Simulation summary

crystal, symmetry, case, method, remark, spin-up minus spin-down electron count in the atom's Voronoi cell [electrons]
Si-I, -, "indium-gold pair (In_Si–Au_Si), charge +1, spin 1/2, about Cs symmetry, nucleus: Si with 3 Si at 2.33 to 2.37 Å and 1 Au at 2.43 Å, 4.15 Å from the atom with the most spin, mean of 2 alike", r2SCAN on HSE06 geometries, -, 0.067
ordered Hf0.5Zr0.5O2, "Pc, No. 7", "yttrium-yttrium pair (Y_Zr–Y_Hf), polar orthorhombic phase, Hf and Zr in alternate (001) planes, charge -1, spin 1/2, about C1 symmetry, nucleus: Y with 8 O at 2.15 to 2.98 Å, part of the defect, 2.38 Å from the atom with the most spin", r2SCAN on HSE06 geometries, this charge is never the stable one, -0.002